Computed values

Crystal  System  Theory  Product Cl-H distance for the bond that was broken [Å]  Mayer bond order between the formerly bonded Cl and H atoms in the product  Ir–Cl internuclear separation for the product's new bond [Å]  Mayer bond order of the new Ir-Cl bond in the product  Ir–H internuclear separation for the product's new bond [Å]  Mayer bond order of the new Ir-H bond in the product
the gas-phase oxidative addition Ir(hfac)(CO) + HCl → IrH(hfac)Cl(CO)  hfac: hexafluoroacetylacetonate  ωB97X-D3(BJ)  2.86  0.03  2.28  0.92  1.53  0.97